YSc2Zn2 (P4/mbm); r2SCAN; imaginary part of the dielectric constant due to interband transitions at 3 eV: 7.3; imaginary part of the dielectric constant due to interband transitions at 5 eV: 6.8
AgCu2GeSe4 (I-42m); r2SCAN; shear modulus μ: 18.4 GPa; E: 50.4 GPa; Poisson ratio: 0.37; crystal density: 5.76 g/cm3; bulk modulus B: 65.5 GPa; universal anisotropy index A^U: 1.1
huntite-type YCr3(BO3)4; r2SCAN+U; ⟨q_Bader⟩(Y): 2.33 e; ⟨q_Bader⟩(Cr): 1.96 e; ⟨q_Bader⟩(B): 2.43 e; ⟨q_Bader⟩(O): -1.49 e
Ba2NiAgZn6 (Fm-3m); r2SCAN; frequency of the uppermost Zn NQR line: 9.61 MHz
Tl2Cu3Br8 (C2/m); r2SCAN+rVV10; minimum Cu–Br interatomic distance: 2.36 Å; minimum Tl–Br interatomic distance: 2.98 Å
Au2MnIn (P2/m); r2SCAN; absolute local spin moment on Mn including SOC: 4.20 μB; total spin magnetic moment with spin-orbit coupling: 4.33 μB per formula unit
ordered RbNa0.5Li0.5S (Ibam); r2SCAN+rVV10; electron effective mass m*: 0.33 m₀
SrPd2InGe (P4/nmm); r2SCAN; imaginary part of the dielectric constant due to interband transitions at 0.5 eV: 71; imaginary part of the dielectric constant due to interband transitions at 0.75 eV: 50; imaginary part of the dielectric constant due to interband transitions at 1 eV: 28; imaginary part of the dielectric constant due to interband transitions at 1.25 eV: 20; imaginary part of the dielectric constant due to interband transitions at 1.5 eV: 18; imaginary part of the dielectric constant due to interband transitions at 2 eV: 8.6